* (0001) Zr2CTe2 surface in P-3m1: r²SCAN E_vac − EF 4.92 eV
* (001) intermetallic BaSrIr surface in P21/m: r²SCAN+rVV10 E_vac − EF 2.57 eV
* (001) ordered NiGe0.125Si0.875 surface in P-1, spin polarization neglected: r²SCAN E_vac − EF 4.80 eV
* Hf3BN in Pnma, (100) surface: r²SCAN E_vac − EF 3.82 eV
* Sc2C (scandium carbide) in R-3m, (10-17)-oriented surface: r²SCAN E_vac − EF 3.14 eV
* Hf9W4Se (hafnium tungsten selenide) in P63/mmc, (21-30)-oriented surface: r²SCAN E_vac − EF 3.36 eV
* (010) intermetallic PrCoSn2 surface in P21/m: r²SCAN E_vac − EF 4.10 eV
* (07-72) intermetallic Ti6Ru6OsAl surface in R-3: r²SCAN E_vac − EF 3.89 eV
* Ca3AlO (calcium aluminum oxide) in Pm-3m, (110)-oriented surface: r²SCAN E_vac − EF 2.45 eV
* (11-23) hR24-WB3 surface: r²SCAN E_vac − EF 4.87 eV
* NdOsB4 (neodymium osmium boride) in Pbam, (211)-oriented surface: r²SCAN E_vac − EF 3.92 eV
* LaRu2ZnP (lanthanum ruthenium zinc phosphide) in P4/nmm, (111)-oriented surface: r²SCAN E_vac − EF 3.91 eV
* TaV2C2 (tantalum vanadium carbide) in R-3m, (01-18)-oriented surface: r²SCAN E_vac − EF 3.76 eV
* (212) intermetallic Fe2PdPt surface in P4/mmm: r²SCAN E_vac − EF 4.54 eV
* InVO2 (indium vanadium oxide) in C2/m, (001)-oriented surface: r²SCAN E_vac − EF 3.46 eV
* MnFe6Si (manganese iron silicide) in Pm-3, (312)-oriented surface: r²SCAN E_vac − EF 4.15 eV
* (010) intermetallic Ac3Pb4 surface in Cmcm: r²SCAN+rVV10 E_vac − EF 3.12 eV
* Hf2HgSnB3 (hafnium mercury tin boride) in P-3m1, (0001)-oriented surface: r²SCAN E_vac − EF 4.23 eV
* ZrNb2N4 (zirconium niobium nitride) in P63/mmc, (0001)-oriented surface: r²SCAN E_vac − EF 6.47 eV
* Ca3Bi2Sc3S4 (calcium bismuth scandium sulfide) in P-3m1, (01-14)-oriented surface: r²SCAN E_vac − EF 2.90 eV
* (111) intermetallic Ir3Sn7 surface in Im-3m: LDA E_vac − EF 4.49 eV
* (010) intermetallic WRu2Ir surface in Ama2: r²SCAN E_vac − EF 4.96 eV
* (11-20) hexagonal Ni2Si surface, spin polarization neglected: r²SCAN E_vac − EF 5.09 eV; vs observed: Ni2Si (Pnma): work function 4.94 eV
* Ti4WGe3 (titanium tungsten germanide) in I4/mcm, (101)-oriented surface: r²SCAN E_vac − EF 3.95 eV
* Tb5Ag2Sb (terbium silver antimonide) in Fmmm, (511)-oriented surface: r²SCAN+rVV10 E_vac − EF 3.45 eV
* (001) Hf8ON2 surface in C2/m: r²SCAN E_vac − EF 3.94 eV
* (100) ordered Ta0.8Nb0.2Re surface in I4/mmm: r²SCAN E_vac − EF 4.78 eV
* Co2B (cobalt boride) in I4/mcm, (001)-oriented surface: r²SCAN E_vac − EF 5.15 eV
* (120) intermetallic Pd2GaSn3 surface in Pcca: r²SCAN E_vac − EF 4.37 eV
* LiBaN (lithium barium nitride) in P42/mmc, (001)-oriented surface: r²SCAN E_vac − EF 2.47 eV
* (310) intermetallic Mg13In4Al12 surface in I-43m: r²SCAN E_vac − EF 3.89 eV
* (10-13) intermetallic BaPt2Sn surface in P63/mmc: r²SCAN E_vac − EF 3.54 eV